Within Boltzmann transport with scattering in proportion to the density of states (r²SCAN's bands fitted to HSE06's, with spin-orbit coupling), WScB4 (Pbam, #55) (temperature: 600, bands: hse06) is found to have a thermopower of the undoped material at 600 K with DOS-proportional scattering of 176 μV/K.
BiSb3Te6 (R-3m, #166) (temperature: 600, bands: hse06) was studied in Boltzmann transport with scattering in proportion to the density of states (r²SCAN's bands fitted to HSE06's, with spin-orbit coupling), where its thermopower of the undoped material at 600 K with DOS-proportional scattering equals -14 μV/K.